Simulation summary

[DFT (PBE)] Hf₂SnS₃Se₃, Se-site P (site 3 of 3) in a sheet, 1 in 9: vacuum work function = 5.9 eV
[DFT (PBE)] NbMn₂Al(110) [Fm3̄m], 4.2 Å film: vacuum work function = 4.3 eV
[LDA+SOC] TaWTe₃S, isolated sheet (remark: doubtful): vacuum work function = 5.3 eV
[r2SCAN meta-GGA] LaNiC₂, (010)-oriented slab, about 9 Å thick (on the ordered crystal's own axes), with Si for the outermost C: vacuum work function = 4.2 eV
[r2SCAN meta-GGA] B2 BeNi(110), 3.7 Å film: vacuum work function = 5.0 eV
[DFT (PBEsol)] TiVO₄(100) [I4̄m2], 3.8 Å film: vacuum work function = 4.7 eV
[DFT (PBEsol)] ZrN, (10-10) film, about 8 Å thick: vacuum work function = 3.4 eV
[revPBE] Ge(110) [Ia3̄], 9.8 Å film, hydrogen-capped: vacuum work function = 4.3 eV
[r2SCAN meta-GGA] NiAgIn(112̄0) [P3m1], 8.9 Å film: vacuum work function = 4.4 eV
[DFT (PBE)] PbSi₃C₃Sn, neutral antisite Si on the C sublattice (site 2 of 3) in a sheet, 32-atom cell: vacuum work function = 4.1 eV
[DFT (PBEsol)] Y₂AlSnGe₂(100) [C2/m], 20.8 Å film: vacuum work function = 3.1 eV
[DFT (PBE)] Ta₂MoSi₆(001) [C222], 13.1 Å film: vacuum work function = 4.1 eV
[r2SCAN+rVV10] PdSi(001) [Pmmn], 20.0 Å film: vacuum work function = 4.1 eV
[PBE+D3(BJ)] TlGaTeS [R3m], sheet, 1 layer: vacuum work function = 4.5 eV
[DFT (PBE)] GaNbS2Se2 [Pm], sheet, 2 layers (remark: doubtful): vacuum work function = 5.4 eV
[DFT (PBE)] Ni2GeSi [Pmn21], (010) surface, 16.0 Å film: vacuum work function = 4.6 eV
[DFT (PBE)] AgFeAs(001) [P4/nmm], 6.1 Å film (remark: doubtful): vacuum work function = 3.5 eV
[DFT (PBE)] NbP [I41md], (110) surface, 8.2 Å film: vacuum work function = 3.8 eV
[DFT (PBE)] CuSn₄(010) [Ccce], 6.0 Å film: vacuum work function = 3.8 eV
[DFT-LDA] SnCu, (101̄0)-oriented slab, about 11 Å thick, with Al for the outermost Sn: vacuum work function = 4.4 eV
[r2SCAN+D4] Zn2C [P42/mnm], (001) surface, 8.2 Å film: vacuum work function = 4.6 eV
[PW91] B33 ZrNi(110), 12.5 Å film: vacuum work function = 2.3 eV
[DFT (PBE)] TiSi2-type TiGe₂(100), 6.2 Å film: vacuum work function = 3.8 eV
[DFT (PBE)] FePd(112̄0) [R3̄m], 8.0 Å film: vacuum work function = 4.2 eV
[DFT (PBE)] fluorite-type CoSi₂(111), 9.2 Å film: vacuum work function = 5.2 eV [experiment: CoSi2 (Fm-3m): work function 4.4 eV (approximate mid-value of reported values)]
[DFT (PBEsol)] hcp Cu(0001), 6.2 Å film: vacuum work function = 4.9 eV [experiment: Cu (Fm-3m): work function 4.7 eV (approximate value, photoelectric)]
[AM05] CoNiSi₂(001) [P2₁], 4.4 Å film: vacuum work function = 4.6 eV
[DFT (PBE)] SnO, O-site As in a sheet, 12.5% As (remark: doubtful): vacuum work function = 4.6 eV
[DFT (PBEsol)] PdNiGe₂, (100)-oriented slab, about 9 Å thick (on the ordered crystal's own axes), with Pt for the outermost Ni: vacuum work function = 4.8 eV
[DFT (PBEsol)] hexagonal FeGe(101̄0) [P6/mmm], 7.1 Å film: vacuum work function = 4.6 eV
[DFT-LDA] ScGe(110) [Cmcm], 11.1 Å film: vacuum work function = 2.3 eV
[DFT (PBEsol)] Mn₂ZnS₃(001) [Immm], 16.0 Å film (remark: not the ground state): vacuum work function = 4.2 eV